Calculated properties

monoclinic HfO2 in P21/c, monoclinic, C_{O}, charge -1, spin 1/2, on the O site with 4 Hf at a mean 2.20 Å, about C1 symmetry, nucleus: Hf with 6 O at 2.04 to 2.27 Å and 1 C at 2.27 Å, 2.27 Å from the atom with the most spin / hybrid DFT (HSE06) (remark: this charge is never the stable one; the isotropic part lacks core polarization) / smallest-magnitude principal value of the ¹⁷⁷Hf hyperfine tensor 118 MHz / intermediate-magnitude principal value of the ¹⁷⁷Hf hyperfine tensor 120 MHz / largest-magnitude principal value of the ¹⁷⁷Hf hyperfine tensor 174 MHz